Calculated properties

Within r2SCAN+rVV10, the reaction Si-H* + SiH3Cl → Si-SiH2Cl* + H2 on H-terminated Si(110) (one H per top-layer Si atom) (supercell area of 1.25 nm²) is found to have a length of the new Si-Si bond in the product of 2.36 Å.
Within r2SCAN+rVV10, the reaction SiH2Cl2(g) → SiHCl2* + H* (dissociative adsorption) at the two atoms of one dimer (bare Si and bare Si) on clean Si(001)-(2×1) with one top-layer C neighbour that is not bonded to the reaction site, at the nearest like site (surface supercell of 2.36 nm²) is found to have a length of the new Si-Si bond in the product of 2.33 Å and a length of the new H-Si bond in the product of 1.49 Å.